DFT results

DFT (r2SCAN) gives SrTlIn3 [I-4m2, No. 119] a density ρ of 7.03 g/cm^3, an atomisation energy per atom of 2.56 eV per atom and an electronic density of states at the Fermi level N(E_F) of 0.181 per eV per atom.